Computed values

LuInO2F2 (Pc) by DFT-HSE06 => calculated bandgap energy 3.67 eV
Rb2CdCl2Br2 (I4/mmm) by DFT-HSE06 => electron band mass 0.43 m_0